DFT results

ωB97M-V//r2SCAN+rVV10 predicts that the reaction Hf(NMe2)2* + F* + Ga(NMe2)3(g) → Hf(NMe2)3* + GaF(NMe2)2(g) at a top Hf atom (originally bonded to 6 F) on HfF4 surface with (100) orientation (1.52 nm² slab cell) (remark: not checked against measurements; a state may be metastable) has a reaction energy of the ligand uptake step of 1.33 eV.
RPBE//r2SCAN+rVV10 predicts that the reaction Ni* + CH3COOH(g) → Ni(CH3COO)* + H* (on O) at a top Ni atom (originally bonded to 5 O) on adsorbate-free NiO(100) (1.38 nm² slab cell) (remark: not checked against measurements) has a reaction energy of the ligand uptake step of -0.47 eV.